Calculated properties

Within DFT (PBEsol), CoFeMn (space group I4mm, No. 107) (uniaxial strain ε = -2% along [110]) (remark: doubtful) is found to have a lattice constant a of 2.411 Å, a lattice constant c of 10.48 Å, a density of 9.256 g/cm³, a mean distance to the nearest neighbour of 2.407 Å, a shortest distance from Co to its first shell of neighbours of 2.406 Å and a longest distance from Co to its first shell of neighbours of 2.473 Å.

Within PET-OMat-S (machine-learned potential), Ga2SbPAs2 (space group I-4m2, No. 119) is found to have a formation energy of -0.03 eV/atom.

ScYAl2O6 (space group R3) was studied in SevenNet-0 (machine-learned potential), where its shear modulus (Hill average) equals 92.80 GPa, its Young's modulus (Hill average) equals 236.1 GPa, its elastic constant C11 equals 349.6 GPa, its elastic constant C12 equals 155.1 GPa, its elastic constant C13 equals 94.14 GPa and its elastic constant C33 equals 226.3 GPa.

Within MACE-MPA-0 (machine-learned potential), GaZn2Zr (space group P4/mmm, No. 123) is found to have a shear modulus (Hill average) of 72.49 GPa, a Young's modulus (Hill average) of 180.3 GPa, an elastic constant C11 of 200.9 GPa, an elastic constant C12 of 90.74 GPa, an elastic constant C13 of 73.35 GPa and an elastic constant C33 of 182.2 GPa.

Mo5WC6 (space group Amm2, No. 38) (uniaxial strain ε = -1.5% along [001]) was studied in MACE-MPA-0 (machine-learned potential), where its energy relative to the unstrained cell equals 3.379 meV/atom and its uniaxial stress, positive in tension equals -7.071 GPa.

Within PBE0, SnSSe (space group Cc) (-0.8% uniaxial strain along [010]) is found to have a calculated smallest direct gap of 3.186 eV.

Within MS2, ZrSiO4 (space group P21212) is found to have a calculated band gap of 3.41 eV. When ZrSiO4 (phase not stated) is measured, the band gap is 6.5 eV (approximate).

Ta2HfC3 (space group P-3m1, No. 164) was studied in MACE-MPA-0 (machine-learned potential), where its shear modulus (Hill average) equals 227.4 GPa, its Young's modulus (Hill average) equals 561.6 GPa, its elastic constant C11 equals 640.7 GPa, its elastic constant C12 equals 193.4 GPa, its elastic constant C13 equals 217.8 GPa and its elastic constant C33 equals 637.9 GPa.

Within DFT-LDA, Al4NiAg2Ir (space group Pmm2, No. 25) is found to have a density of states within about 0.2 eV of the Fermi level of 0.320 states/eV per atom.

SnMgO3 (space group C2/m, No. 12) was studied in SevenNet-0 (machine-learned potential), where its volume equals 12.8 Å³/atom.

Within r2SCAN meta-GGA, CeCuSnH (space group P-3m1) is found to have a volume of 17.7 Å³/atom.

Within DFT (PBE), Si2Sb2O (space group I4/mmm, No. 139) is found to have a lattice constant a of 5.135 Å, a lattice constant c of 10.37 Å, a density of 3.835 g/cm³ and a mean distance to the nearest neighbour of 2.081 Å.